First-principles data

With r²SCAN, we obtain for interfacial B at coincident Ru(0001)/3C-SiC(111) (Si-terminated) (most stable site, one solute atom per 0.76 nm², matched at 4:3 surface cells, rotated by 30°, SiC strained by 1.4% and 1.4%) (remark: an idealized interface, with no sites tried inside the SiC) a distance from the B solute to the nearest C atom of 1.59 angstrom, a distance from the B solute to the nearest Ru atom of 2.11 angstrom, a distance from the B solute to the nearest Si atom of 2.12 angstrom, a B solute charge from Bader analysis of 0.25 e and a Voronoi cell volume of the B solute of 8.6 Å³.
With HSE06 on r2SCAN geometries, we obtain for a Ga atom (bonded to 5 O at 1.84 to 2.13 Å) in amorphous InGaZnO4 of low density (5.24 g/cm³) (defect-free, quenched sample 2) (remark: such values missed their lab check; a learned potential made the glass) a ⁷¹Ga quadrupolar coupling constant C_Q of -20.3 MHz.